According to PBEsol+U, YCuSe2 [R-3m] has an elastic constant C44 of -0.76 GPa. At the MACE-MPA-0 (machine-learned potential) level, N6Nb5Ta [P-6m2] shows an elastic constant C44 of 173.6 GPa, a Hill-averaged Poisson ratio of 0.277, a vL (polycrystal) of 7.979 km s⁻¹, a polycrystalline shear wave velocity of 4.431 km s⁻¹ and a Debye temperature from elastic wave velocities of 663.5 K.